gas-phase dissociation SnMe(OH)3⁻ → Sn(OH)3⁻ + CH3 by ωB97M-V//ωB97X-D3(BJ) (remark: not checked against measurements) => E_diss at 0 K 0.37 eV